c-Zr3N4 [I-43d], Pb substituting for Zr, 1 in 12 / PET-OMAD-S+D3(BJ) (machine-learned potential) / substitution energy 7.91 eV